DFT results

Q: What does r²SCAN give for InZn2Ca2 in C2/m?
A: The enthalpy of formation is -0.37 eV/atom.

Task: estimate the r²SCAN result for Rh2Ni3La in Cmmm.
Answer: enthalpy of formation -0.33 eV/atom